Computed values

SrClF (space group F$\bar{4}$3m, #216) was studied in PET-OMAD-S (machine-learned potential) (remark: doubtful: the cell and its end members may not have kept one structure), where its excess enthalpy over a mechanical mixture of Fm$\bar{3}$m SrF$_{2}$ and Fm$\bar{3}$m SrCl$_{2}$ equals 194.6 meV/atom.